Calculated properties

Calculations on CrLiCs2S4 (Fddd) with r²SCAN+rVV10 yield a states at the Fermi level of 0.49 per eV per atom. With DFT (r2SCAN), we obtain for ordered Zr0.5Ti0.5Zn (P4/mmm) a states at the Fermi level of 0.18 per eV per atom. Calculations on Mg2NiZn (Imm2) with DFT (r2SCAN) yield a states at the Fermi level of 0.37 per eV per atom. With DFT (r2SCAN), we obtain for Bi2Ru2O7 (Fd-3m) a states at the Fermi level of 0.24 per eV per atom. With DFT (r2SCAN), we obtain for Ca2Pd7Si4 (Pmn21) a states at the Fermi level of 0.33 per eV per atom. With DFT (r2SCAN), we obtain for CoHf2B2 (Cmmm) a states at the Fermi level of 0.36 per eV per atom. With DFT (r2SCAN), we obtain for Al11PtY (C2/m) a states at the Fermi level of 0.44 per eV per atom. Calculations on Ir2NiTe4 (Fd-3m) with DFT (r2SCAN) yield a states at the Fermi level of 0.24 per eV per atom. Calculations on AuNb4 (Fmmm) with DFT (r2SCAN) yield a states at the Fermi level of 0.89 per eV per atom. With DFT (r2SCAN), we obtain for Os2Hg2O7 (Fd-3m) a states at the Fermi level of 0.11 per eV per atom. With DFT (r2SCAN), we obtain for V5Te4 (C2/m) a states at the Fermi level of 0.024 per eV per atom. Calculations on Tl7Sb2 (Im-3m) with r²SCAN+rVV10 yield a states at the Fermi level of 0.39 per eV per atom. With DFT (r2SCAN), we obtain for ZnPd6Sr2As (C2/m) a states at the Fermi level of 0.32 per eV per atom. Calculations on EuPbBr4 (R-3m) with r²SCAN+rVV10 yield a states at the Fermi level of 0.12 per eV per atom. Calculations on Fe5TaTi6 (Immm) with DFT (r2SCAN) yield a states at the Fermi level of 0.80 per eV per atom. With DFT (r2SCAN), we obtain for Zr2HfSc6 (C2/m) a states at the Fermi level of 1.16 per eV per atom. With DFT (r2SCAN), we obtain for Pd2Y2La (P4/mbm) a states at the Fermi level of 1.14 per eV per atom. With DFT (r2SCAN), we obtain for BaAu6Ge4 (P1) a states at the Fermi level of 0.29 per eV per atom. Calculations on Ag5Al6 (C2/m) with DFT (r2SCAN) yield a states at the Fermi level of 0.29 per eV per atom. Calculations on Pd12RhMn3 (P4/mmm) with DFT (r2SCAN) yield a states at the Fermi level of 0.78 per eV per atom. Calculations on La6Ge2BiSe3 (C2/m) with r²SCAN+rVV10 yield a states at the Fermi level of 0.23 per eV per atom. With DFT (r2SCAN), we obtain for In5IrSc (P4/mmm) a states at the Fermi level of 0.32 per eV per atom. With DFT (r2SCAN), we obtain for Y8NiSe4S3 (R-3m) a states at the Fermi level of 0.33 per eV per atom. Calculations on NpSbTe (P4/nmm) with r²SCAN+rVV10 yield a states at the Fermi level of 0.15 per eV per atom. With DFT (r2SCAN), we obtain for Zn2PdZr2 (P4/mbm) a states at the Fermi level of 0.70 per eV per atom. With DFT (r2SCAN), we obtain for Ir7Nd2 (R-3m) a states at the Fermi level of 0.84 per eV per atom. With r²SCAN+rVV10, we obtain for UNa2Se3 (C2/m) a states at the Fermi level of 0.17 per eV per atom. With DFT (r2SCAN), we obtain for IrCo3 (I4/mmm) a states at the Fermi level of 0.73 per eV per atom. Calculations on MgTi4Se8 (C2/m) with DFT (r2SCAN) yield a states at the Fermi level of 0.50 per eV per atom. With DFT (r2SCAN), we obtain for ZnZrSc2 (P4mm) a states at the Fermi level of 0.87 per eV per atom. Calculations on Ti2MnCu (Fm-3m) with DFT (r2SCAN) yield a states at the Fermi level of 0.88 per eV per atom. With DFT (r2SCAN), we obtain for PtFe4Zr (F-43m) a states at the Fermi level of 0.93 per eV per atom.